DFT-r2SCAN predicts that SrCdO2 (R-3m) has a volume per atom of 15.0 Å³ per atom.